First-principles data

1. gaseous TiCl4(thf)⁺, doublet, cation of: tetrachloro(tetrahydrofuran)titanium: ωB97X-D3(BJ) center-to-ligand d_min(Ti–Cl) 2.127 angstrom, largest Ti–Cl separation between centre and ligand 2.337 angstrom, internuclear separation R(Ti–O) 1.978 angstrom, smallest angle subtended at titanium by two bonded chlorine atoms 66 °, widest Cl–Ti–Cl angle 125 °, minimum bond angle θ(Cl–Ti–O) 86 °